{"compound": "α-cristobalite SiO2(101) slab terminated by 2.4 Me3SiO and 2.4 OH groups per nm² of surface", "system": "surface C atom (bonded to 3 H, and to O of the adsorbate; 1.2 Å below the adsorbate-free surface's top heavy atom) beside reacted H2O2 (split into CH4O (with CH3 from the slab, with no bond to the surface) and OH (on Si)), areal coverage of 0.61 per square nanometer", "method": "HSE06 ΔSCF on r2SCAN+rVV10 geometries", "remark": "its lab check passed, but had no case like this; one of several forms of this termination; other products may be lower", "C 1s XPS binding energy referred to the vacuum level of the surface before adsorption and calibrated to a single measured peak [eV]": 290.91}
{"compound": "bare Si(100) slab with p(2×2) dimer buckling", "system": "C atom (in C2H5S; bonded to 2 H, C and S) of reacted EtSH (split into C2H5S (on Si) and H (on Si)), areal coverage of 0.85 per square nanometer", "method": "PBEsol ΔSCF on r2SCAN+rVV10 geometries", "remark": "its lab check passed, but had no case like this; other products may be lower", "C 1s XPS binding energy referred to the vacuum level of the surface before adsorption and calibrated to a single measured peak [eV]": 290.13}
{"compound": "clean Ru(0001)", "system": "C atom (in C6H5S; bonded to H and 2 C, and to Ru of the surface; C-C 1.43 to 1.44 Å, C-surface Ru 2.55 Å; one of 2 alike) of reacted PhSH (split into C6H5S (on Ru) and H (on Ru)), areal coverage of 0.99 per square nanometer", "method": "r2SCAN ΔSCF on r2SCAN+rVV10 geometries", "remark": "its lab check passed, but had no case like this; other products may be lower", "binding energy Eb of the carbon 1s level with respect to the Fermi energy after calibration to one experimental line [eV]": 284.50}
{"compound": "monoclinic HfO2(-111) hydroxylated to 2.3 bridged and 2.3 terminal OH groups/nm²", "system": "C atom (in C7H9Ru; bonded to H, 2 C and Ru; one of 4 alike) of the adsorbed product of the step O-H* + Ru(EtCp)2 → O-Ru(EtCp)* + EtCpH, areal coverage of 0.76 per square nanometer", "method": "PBEsol ΔSCF on r2SCAN+rVV10 geometries", "remark": "its lab check passed, but had no case like this; the product may have lower forms", "C 1s XPS binding energy referred to the vacuum level of the surface before adsorption and calibrated to a single measured peak [eV]": 289.82}
{"compound": "pristine α-Al2O3(0001)", "system": "C atom (in CH3Ga; bonded to 3 H and Ga) of reacted GaMe3 (split into CH3Ga (on O) and 2 × CH3 (on Al)), areal coverage of 0.73 per square nanometer", "method": "HSE06 ΔSCF on r2SCAN+rVV10 geometries", "remark": "its lab check passed, but had no case like this; other products may be lower", "C 1s XPS binding energy referred to the vacuum level of the surface before adsorption and calibrated to a single measured peak [eV]": 289.12}
{"compound": "bare Ir(111)", "system": "C atom (bonded to H, 2 C and Ir; one of 6 alike) of intact adsorbed (1,3-cyclohexadiene)(methylcyclopentadienyl)iridium, coverage 0.98 per nm²", "method": "PBEsol ΔSCF on r2SCAN+rVV10 geometries", "remark": "its lab check passed, but had no case like this; partly dissociated, with a bond stretched by over 18%", "binding energy Eb of the carbon 1s level with respect to the Fermi energy after calibration to one experimental line [eV]": 284.60}